Computed values

NaGe<sub>2</sub>N<sub>3</sub> in Cmc2<sub>1</sub>, #36 by r2SCAN → static dielectric constant ε<sub>0</sub> in the Fröhlich polaron model 9.1, mean longitudinal optical phonon energy ħω_LO 82 meV
orthorhombic calcium zirconate by r2SCAN → static dielectric constant ε<sub>0</sub> in the Fröhlich polaron model 37.6, mean longitudinal optical phonon energy ħω_LO 74 meV
zinc-blende gallium phosphide in F-43m, #216 by r2SCAN+rVV10 → static dielectric constant ε<sub>0</sub> in the Fröhlich polaron model 11.3, mean longitudinal optical phonon energy ħω_LO 50 meV